{"compound": "Cu4TiTe4", "space_group": "I-42m", "method": "r2SCAN meta-GGA", "bulk modulus [GPa]": 57}
{"compound": "UHfN2", "space_group": "R-3m", "method": "r2SCAN meta-GGA", "bulk modulus [GPa]": 236}
{"compound": "tetragonal Ga2BeSiN4", "space_group": "I-42m", "method": "r2SCAN meta-GGA", "bulk modulus [GPa]": 213}
{"compound": "orthorhombic YbCl2", "space_group": "Pbca", "method": "r2SCAN meta-GGA", "bulk modulus [GPa]": 37}
{"compound": "tetragonal ZnBe2Rh2", "space_group": "I4/mmm", "method": "r2SCAN meta-GGA", "bulk modulus [GPa]": 191}
{"compound": "tetragonal ZnCdGe2P4", "space_group": "I-4", "method": "r2SCAN meta-GGA", "bulk modulus [GPa]": 79}
{"compound": "Cu16NiFe7Sn8Se32", "space_group": "Cm", "method": "r2SCAN meta-GGA", "bulk modulus [GPa]": 64}
{"compound": "orthorhombic NiSrGe2", "space_group": "Cmcm", "method": "r2SCAN meta-GGA", "bulk modulus [GPa]": 77}
{"compound": "monoclinic Sr2GeS4", "space_group": "P2_1/m", "method": "r2SCAN meta-GGA", "bulk modulus [GPa]": 36}
{"compound": "cubic WN2", "space_group": "Fd-3m", "method": "r2SCAN meta-GGA", "bulk modulus [GPa]": 131}
{"compound": "hexagonal Mo7FeS16", "space_group": "P-6m2", "method": "r2SCAN+rVV10", "bulk modulus [GPa]": 55}
{"compound": "AuSb15Si16Te48", "space_group": "P1", "method": "r2SCAN+rVV10", "bulk modulus [GPa]": 23}
{"compound": "rhombohedral V2NbC2", "space_group": "R-3m", "method": "r2SCAN meta-GGA", "bulk modulus [GPa]": 243}
{"compound": "rhombohedral GaPt3Mg2", "space_group": "R-3m", "method": "r2SCAN meta-GGA", "bulk modulus [GPa]": 154}
{"compound": "monoclinic AlBaBO4", "space_group": "P2_1/c", "method": "r2SCAN meta-GGA", "bulk modulus [GPa]": 56}
{"compound": "cubic W4LaO12", "space_group": "Im-3m", "method": "DFT (PBEsol)", "bulk modulus [GPa]": 241}
{"compound": "rhombohedral Al2Hf5C3", "space_group": "R-3m", "method": "DFT (PBEsol)", "bulk modulus [GPa]": 155}
{"compound": "rhombohedral HfYN2", "space_group": "R-3m", "method": "DFT-LDA", "bulk modulus [GPa]": 240}
{"compound": "cubic W31Zr", "space_group": "Fm-3m", "method": "r2SCAN meta-GGA", "bulk modulus [GPa]": 312}
{"compound": "cubic GaCo4Fe3", "space_group": "Im-3m", "method": "r2SCAN meta-GGA", "bulk modulus [GPa]": 204}
{"compound": "monoclinic ZnHgO2", "space_group": "C2/c", "method": "r2SCAN meta-GGA", "bulk modulus [GPa]": 46}
{"compound": "hexagonal PbZr2C", "space_group": "P6_3/mmc", "method": "DFT (PBEsol)", "bulk modulus [GPa]": 128}
{"compound": "tetragonal Al4MgSc5", "space_group": "P4/mmm", "method": "r2SCAN meta-GGA", "bulk modulus [GPa]": 74}
{"compound": "tetragonal Sn7Be16MoGe8As32", "space_group": "P-4", "method": "r2SCAN meta-GGA", "bulk modulus [GPa]": 73}